DFT results

C₁₂H₈AuN₅O₃ in C2, no. 5
functional: rVV10
calculated band gap: 1.21 eV